Computed values

* Fe3Co4Ge2 [P-3m1], dilute Pb solute: DFT (r2SCAN) enthalpy of solution of Pb substituting for Ge 2.41 eV, ΔH_sol(Pb on Ge site) at saturation 2.41 eV, misfit volume of substitutional lead on the germanium sublattice 10.4 Å^3